a bilayer of boron phosphide on WSSe (Se-W-S from the bottom) in AbA Ab stacking, sites lettered from the bottom, anions in capitals, strained to a common lattice by rev-vdW-DF2 (remark: not checked against measurements; sensitive to the choice of valence shells) => energy relative to AbA Bc stacking 45.46 meV per unit cell, interlayer spacing between the facing atomic planes 3.600 Å